{"formula": "Al(N(CH₃)₂)2(Me-amd)* → Al(N(CH₃)₂)2* + Me-amd* on the Al/Co-terminated CoAl(110) surface", "case": "Me-amd: N,N'-dimethylacetamidinate", "xc": "RPBE//rev-vdW-DF2", "remark": "the program warned about an electronic state; the reactant is unbound in this method, so this means little", "forward barrier Ea,fwd, referenced to the adsorbed reactant [eV]": 0.36}
{"formula": "*SiBr₃CH₃ → *SiBr₂CH₃ + *Br on NbSi₂(10-12) (Si-terminated)", "xc": "r2SCAN+rVV10//rev-vdW-DF2", "remark": "the same calculation in rev-vdW-DF2 missed its lab check; the surface itself rearranges", "forward barrier Ea,fwd, referenced to the adsorbed reactant [eV]": 0.33, "transition-state energy relative to the gas-phase reactant [eV]": -0.17}
{"formula": "decomposition of surface-bound CH₃NCNCH₂ to surface-bound CH₃NCN and CH₂ on silicon-terminated CoSi₂(111)", "xc": "rev-vdW-DF2", "remark": "this method missed its lab check", "forward barrier Ea,fwd, referenced to the adsorbed reactant [eV]": 0.98}
{"formula": "breakup of surface-bound CCHCHC into adsorbed CHCHC and a C adatom on the aluminum-terminated (110) face of gamma-phase TiAl", "xc": "optB88-vdW//rev-vdW-DF2", "remark": "the same calculation in rev-vdW-DF2 missed its lab check", "forward barrier Ea,fwd, referenced to the adsorbed reactant [eV]": 1.46}
{"formula": "reaction SiH₂CH₃* → CH₃* + SiH₂* on Si-terminated IrSi(011) (axes b < a < c)", "xc": "r2SCAN+rVV10//rev-vdW-DF2", "remark": "the same calculation in rev-vdW-DF2 missed its lab check", "forward barrier Ea,fwd, referenced to the adsorbed reactant [eV]": 0.84}
{"formula": "*SiH₂CH₃ → *SiHCH₃ + *H on NiSi₂(111) (Si-terminated)", "xc": "RPBE//rev-vdW-DF2", "forward barrier Ea,fwd, referenced to the adsorbed reactant [eV]": 0.85}
{"formula": "the reaction cyclo[CH(SiI3)CHCHCHCH]* → cyclo[CH(SiI2)CHCHCHCH]* + I* on Si-terminated PtSi(011) (axes b < a < c)", "xc": "RPBE//rev-vdW-DF2", "forward barrier Ea,fwd, referenced to the adsorbed reactant [eV]": 0.80, "transition-state energy relative to the gas-phase reactant [eV]": -0.02}
{"formula": "reaction Ru(Me-amd)2(CO)* → Ru(Me-amd)(CO)* + Me-amd* on Ru(10-15)", "case": "Me-amd: N,N'-dimethylacetamidinate", "xc": "optB88-vdW//rev-vdW-DF2", "remark": "the same calculation in rev-vdW-DF2 missed its lab check; the barrier may be too low, as DFT didn't follow the whole path", "forward barrier Ea,fwd, referenced to the adsorbed reactant [eV]": 0.01}